Computed values

[DFT (PBEsol)] cubic GaP, Se at the Ga position, 1/16 substitution: cell spin magnetic moment = 1 μB, maximum site-projected spin moment = 0.238 μB
[HISS] tetragonal V8Mo(100) surface (I4/mmm), 8.9 Å thick film (remark: doubtful: it includes the strain energy of another functional's geometry): E_surf = 2.70 J/m2
[SevenNet-0 (machine-learned potential)] ScSeCl, neutral Cl-on-Se antisite in a sheet, 36-atom cell, from the pure elements: defect formation energy = -0.96 eV
[DFT (PBEsol)] monoclinic BaPt2GeBi(100) surface (P21/m), 4.8 Å thick film (remark: doubtful): DOS within ~0.2 eV of EF = 0.808 states/eV per atom
[r2SCAN meta-GGA] orthorhombic V2MoFe (Pmma) (remark: doubtful): DOS within ~0.4 eV of EF = 0.727 states/eV per atom, near-EF spin polarization = 17.44 %, G_VRH = 84.22 GPa, VRH Young's modulus = 217.0 GPa, maximum site-projected spin moment = 2.360 μB, Poisson's ratio from the Hill-averaged bulk and shear moduli = 0.288
[PET-OMat-S (machine-learned potential)] tetragonal ZrTi3Nb2Sb2 (I4mm): E_f = -0.33 eV/atom
[OFR2] orthorhombic Hf2TiPt2NiAl3 (Amm2) (remark: doubtful: the cell and its end members may not have kept one structure): ΔH_mix relative to Hf3Pt2NiAl3 (P-62m) and Ti3Pt2NiAl3 (P-62m) = 9.016 meV/atom
[DFT (PBEsol)] tetragonal FeCo2Al3(101) surface (P4/mmm), 10.7 Å thick film: workfunction = 4.27 eV
[DD-r2SCANH] rhombohedral ScIn3GaN5 (R3m), neutral N vacancy (next to 1 Ga and 3 In), 30-atom supercell (remark: doubtful): cell spin magnetic moment = 0.500 μB, maximum site-projected spin moment = 0.050 μB
[r2SCAN meta-GGA] GaBP2 (P3m1), neutral P-on-Ga antisite (site 1 of 2), 32-atom cell, from the pure elements: defect formation energy = 2.36 eV
[r2SCAN meta-GGA] monoclinic BeHg3S4 (Cm): lattice parameter a = 13.33 Å, unit cell dimension b = 3.937 Å, c-axis lattice parameter = 6.956 Å
[r2SCAN meta-GGA] monoclinic Sr3Ga8 (C2/m), Si at the Ga position (site 2 of 4), 1/24 substitution: DOS within ~0.4 eV of EF = 0.318 states/eV per atom
[CAM-B3LYP] trigonal BeHg2Te3 (P3m1), Ag at the Hg position (site 2 of 4), 6.25% Ag doping: calculated maximum gap around the Fermi energy = 1.153 eV, calculated HOMO-LUMO gap = 0.000 eV
[optB88-vdW] trigonal NbMoSe3Te (P-3m1), Bi at the Se position (site 3 of 3), 1/18 substitution: DOS within ~0.4 eV of EF = 0.589 states/eV per atom
[HSE06 hybrid DFT] cubic TaMn2Ge(110) surface (Fm-3m), 8.3 Å thick film: calculated band gap Eg = 0.00 eV
[HSEsol] γ-Ba4Ta2O9 (P63/m), Mn at the Ta position, 1/4 substitution: calculated maximum gap around the Fermi energy = 1.963 eV, calculated HOMO-LUMO gap = 1.671 eV, cell spin magnetic moment = 2 μB, maximum site-projected spin moment = 1.987 μB